Calculated properties

Lu2Pt (Pnma, No. 62)
functional: r2SCAN
modulus of rigidity (G): 29 GPa
E-modulus: 77 GPa

LiScS2 (P2/m)
functional: r2SCAN
magnetization M: 0.0 μB per atom

HgBrCl (Cmc21, No. 36)
functional: r2SCAN+rVV10
formation energy per atom: -0.7 eV atom⁻¹

NaAc2ReO6 (Fm-3m, No. 225)
functional: r2SCAN
magnetization M: 0.2 μB per atom

CuMn3Cl8 (C2/m)
functional: r2SCAN+U+rVV10
formation energy per atom: -1.4 eV atom⁻¹

V2ReIr (Fm-3m, No. 225)
functional: r2SCAN
calculated density: 14.41 g/cc
signed distance to the hull of all other phases (positive above): 122 meV per atom
cohesive energy per atom: 6.40 eV atom⁻¹
Fermi-level density of states: 1.07 per eV per atom

LiEuTe (Pnma, No. 62)
functional: PBE
calculated density: 6.00 g/cc
signed distance to the hull of all other phases (positive above): 95 meV per atom
cohesive energy per atom: 3.02 eV atom⁻¹
Fermi-level density of states: 0.31 per eV per atom

BaGa2SnSe6 (P1, No. 1)
functional: HSE06
computed bandgap: 2.2 eV
observed: BaGa2SnSe6 (trigonal, R3): band gap 1.95 eV